Calculated properties

A nickel-for-carbon substitution in tungsten carbide (WC) in P-6m2 (rich conditions defined by equilibrium with the elemental solids or by vacancy formation energies falling to zero, other intermetallic or compound phases disregarded) was studied in PBEsol on r²SCAN geometries (remark: not checked against measurements), where its solution energy (W-rich, Ni from bulk Ni) equals 5.01 eV and its solution energy (C-rich, Ni from bulk Ni) equals 5.50 eV.